First-principles data

At the PBE level, Al2CS (space group R-3m) shows an atomic volume of 12 Å^3/atom.

At the r2SCAN level, the (001) surface of PtCu2Al2 (space group C2/m) (4.5 Å film) shows a surface energy per unit area of 1.7 J m⁻².

At the PBEsol level, Bi on a lattice site in t-Se (doped at 1 in 27, biaxially strained by +1.6% in the (0001) plane) (remark: doubtful) shows a net magnetic moment of the simulation cell (spin only) of 0.160 Bohr magnetons and a largest on-site spin moment of 0.028 Bohr magnetons.

According to PBE, the alpha-HGaO2(0 1 0) surface (slab thickness = 4.5 Å) (remark: doubtful: it includes the strain energy of another functional's geometry) has a surface energy per unit area of 1.2 J m⁻².

At the PBE+D3(BJ) level, As-site Se in GaAl2PAs2 (space group #119) (doped with 25% selenium) shows a calculated width of the largest electronic gap close to E_F of 1.241 eV and a calculated HOMO-LUMO gap of 0.000 eV.

At the PBE level, a neutral Cu-on-Al antisite (15-fold site) in Cu2InAl3 (space group Fmm2) (36-atom cell) shows an average outward relaxation of the first-neighbor shell around the defect of -0.017 Å and a largest host-atom relaxation distance of 0.316 Å.

At the PBE level, the ZrRuSi2(0 1 0) surface (space group #26) (slab thickness = 7.1 Å) (remark: doubtful: it includes the strain energy of another functional's geometry) shows a surface energy per unit area of 2.5 J m⁻².

At the PBE level, a neutral interstitial H atom in ordered Sc0.5In0.125Al0.375N (space group #12) (48-atom host supercell) shows a largest host-atom relaxation distance of 0.248 Å.

At the PBE+D3(BJ) level, the ordered Mg0.5Zn0.5S0.5Se0.5(11-20) surface (space group #160) (slab thickness = 10.0 Å) shows an E_vac − E_CBM of 3.3 eV.

At the r2SCAN level, the zincblende ZnS(1 1 0) surface (slab thickness = 11.6 Å) shows an average distance from each atom to its closest neighbor of 2.289 Å, a film thickness measured between the outermost atomic centers of 9.787 Å and a min. internuclear distance of 2.252 Å.

According to PBEsol, the SnGeSi4(0 1 0) surface (space group #44) (H-capped slab of thickness 12.0 Å) has a γ (relative to bulk and molecular H2) of 0.189 J m⁻².

According to r2SCAN, a neutral C-on-S antisite defect in Zr2CS MAX phase (space group #194) (32-atom cell, chemical potentials of the pure elements) has an E_form of 3.7 eV.

At the r2SCAN level, O-site F (3-fold site) in ordered Mg0.5Zn0.5GeO3 (space group #146) (sublattice concentration 1/24) shows a substitutional energy of 1.6 eV.

According to PBE, ordered NiPtGe0.5Si1.5 (space group #6) has a formation energy of -0.5 eV per atom.

At the SCAN level, a neutral Pd-on-Co antisite defect in L12 CoPd3 (32-atom host supercell) (remark: doubtful: the cells may be in different spin or electronic states, so their differences needn't come from the stated change) shows a near-Fermi-level density of states (DOS, window half-width ≈ 0.4 eV) of 0.982 states/eV per atom, a DOS spin polarization near E_F of -51.80 %, a net magnetic moment of the simulation cell (spin only) of 23.59 Bohr magnetons and a largest on-site spin moment of 2.353 Bohr magnetons.

At the r2SCAN level, a neutral Te vacancy (next to 2 Cd and 2 Zn) in CdZn2STe2 (space group Cm) (36-atom cell) shows an average outward relaxation of the first-neighbor shell around the defect of -0.125 Å and a largest host-atom relaxation distance of 0.790 Å.